Computed values

DFT (r2SCAN) run on monoclinic HfO2 in P2_1/c, interstitial hydrogen paired with interstitial nitrogen (H_i–N_i), total magnetic moment 1 μB for q = -1 and 0 μB for q = -2, metastable configuration at q = -2 (remark: one charge is never the lowest (negative U); the same atoms are lower as another defect; such values missed their lab check) finished: PL FWHM (0 K, electron capture, initial charge -1) = 0.57 eV